Calculated properties

When triclinic NaAlSiTeSe2S in P1, no. 1 is calculated with r2SCAN+rVV10, the density is 3.39 g/cm³, the energy above competing phases is 29 meV/atom and the cohesive energy is 3.81 eV/atom.
We ran r2SCAN on a (110)-oriented surface of cubic Pd13Te3 in Fd-3m, no. 227 (remark: on the Pd4Te side of (110), next to Pd) and found that its barrier to splitting gaseous CH4 in r2SCAN is 0.59 eV, its barrier to splitting adsorbed CH4 in r2SCAN is 0.79 eV, its transition-state energy for splitting CH4 in r2SCAN is 0.59 eV and its energy of CH4's fragments side by side in r2SCAN is 0.09 eV.
When PbZrO4 in P2/c is calculated with r2SCANh, the theoretical band gap is 3.23 eV.
We ran r2SCAN+rVV10 on a (101)-oriented surface of orthorhombic HgCd2F6 in Immm, no. 71 and found that its surface energy is 0.57 J/m2.
When triclinic Zr7Sn15TcSbO48 in P1, no. 1 is calculated with r2SCAN, the density is 6.43 g/cm³ and the cohesive energy is 5.52 eV/atom.
When monoclinic TaW2ReS8 in Cm, no. 8 is calculated with vdW-DF3-opt2, the energy of formation is -0.94 eV/atom.
We ran r2SCAN on monoclinic LiCuAl2S4 in Pc, no. 7 and found that its density is 2.75 g/cm³, its energy above competing phases is 8 meV/atom and its cohesive energy is 4.27 eV/atom.
We ran r2SCAN on tetragonal BaMg4Si2 in P4_2/mnm, no. 136 and found that its density is 2.90 g/cm³, its energy above competing phases is 54 meV/atom, its cohesive energy is 2.85 eV/atom and its states at Fermi level is 0.35 per eV per atom.
When MgS (Fm-3m) is measured, the formation enthalpy is -346 kJ/mol (298.15 K). When hexagonal magnesium monosulfide in P6_3/mmc, no. 194 is calculated with r2SCAN, the energy of formation is -1.55 eV/atom.
When a (130)-oriented surface of orthorhombic Tm3Pt3Ga8 in Immm, no. 71 is calculated with r2SCAN, the surface energy is 1.34 J/m2.
We ran r2SCAN on Fe5Rh2Pd3 in C2/m and found that its volume is 13.6 Å³/atom.
When monoclinic Sc2Ga4O9 in C2/m, no. 12 is calculated with HSE06 with spin-orbit coupling where it matters, at 300 K, the density-of-states mass of the electrons in HSE06 is 0.50 mₑ.
We ran r2SCAN on W4B3 in C2/m and found that its shear modulus is 159 GPa and its Young's modulus is 411 GPa.
When CsScO2 in Pna21 is calculated with r2SCAN, the bulk modulus is 46 GPa.
When Pr3SbSe3 in R3c is calculated with r2SCAN, the energy of formation is -1.96 eV/atom.
When triclinic Ca7AgAl17Se32 in P1, no. 1 is calculated with r2SCAN, the energy of formation is -1.29 eV/atom.